Computed values

According to r²SCAN+rVV10, the etch step (*Si)2SiF2 + Cl(g) → (*Si)SiClF2 + *Si• (Cl• breaking the Si-Si back bond; once the site has reacted with 1 F2) on Si(111) with a full layer of F, one on each top Si atom (cell area 1.15 nm²) (remark: an adsorbed atom starts beneath the surface; its electronic state is in doubt; without the halogen atom's spin-orbit coupling) has a zero-point correction to the reaction energy (from the separated reactants to the product) of 0.03 eV.